PBEsol+DMFT gives copper-site chromium (Cr_Cu) in stannite copper zinc germanium selenide (1/8 substitution) a largest lasting moment of a d shell in the paramagnet of 4.673 μB and a largest instantaneous moment of a d shell of 4.710 μB. PBEsol+DMFT gives B2 NiMn (Pm-3m) a largest lasting moment of a d shell in the paramagnet of 3.538 μB and a largest instantaneous moment of a d shell of 3.689 μB.